{"compound": "YRu2GeSi", "space_group": "Fmm2", "method": "HSE06", "volume per atom [Å³ per atom]": 17}
{"compound": "Ga7N2P4As", "space_group": "R3m", "method": "PBEsol", "volume per atom [Å³ per atom]": 18}
{"compound": "Hf2V3Pt", "space_group": "R-3m", "system": "[0001] axis strained uniaxially by -1.5%", "method": "HSEsol+SOC", "volume per atom [Å³ per atom]": 16}
{"compound": "Cs2AgAuTiS4", "space_group": "C222", "method": "rSCAN", "volume per atom [Å³ per atom]": 28}
{"compound": "K2NiF4-type rubidium tetrafluoromanganate(II)", "method": "HISS", "volume per atom [Å³ per atom]": 18}
{"compound": "HgCdSSe", "space_group": "R3m", "method": "HSE06", "volume per atom [Å³ per atom]": 28}
{"compound": "Al2NP", "space_group": "P3m1", "system": "at 7.5 GPa", "method": "PBEsol", "volume per atom [Å³ per atom]": 14}
{"compound": "Ba4SeTe3", "space_group": "Pmmm", "method": "r2SCAN0+SOC", "volume per atom [Å³ per atom]": 42}
{"compound": "Ca2C3", "space_group": "C2/m", "method": "r2SCAN", "volume per atom [Å³ per atom]": 15}
{"compound": "InGa4P5", "space_group": "I-4m2", "method": "GFN1-xTB (tight binding)", "volume per atom [Å³ per atom]": 23}
{"compound": "Cs2PbMnBr6", "space_group": "P-3m1", "method": "HSE06", "remark": "doubtful: two programs disagree under PBEsol", "volume per atom [Å³ per atom]": 40}
{"compound": "CrCu3Te3Se", "space_group": "R3m", "method": "MACE-MPA-0 (machine-learned potential)", "volume per atom [Å³ per atom]": 26}
{"compound": "Al3AsSb2", "space_group": "P-4m2", "method": "PET-OMAD-S (machine-learned potential)", "volume per atom [Å³ per atom]": 27}
{"compound": "Ge3S2Se", "space_group": "C2/c", "method": "r2SCAN+rVV10", "volume per atom [Å³ per atom]": 20}
{"compound": "BaAg2Br8", "space_group": "I422", "method": "PET-MAD-S 1.6 (machine-learned potential)", "remark": "doubtful: it relaxed to a cell whose proportions differ from the given one's by over 8%", "volume per atom [Å³ per atom]": 34}
{"compound": "InAlS2", "space_group": "Cc", "method": "PBEsol", "volume per atom [Å³ per atom]": 23}